{"compound": "SrLaGa2", "space_group": "P-1", "system": "neutral Ga-on-La antisite, 32-atom cell, from the pure elements", "method": "PET-MAD-S 1.6 (machine-learned potential)", "defect formation enthalpy ΔHf [eV]": 1.61}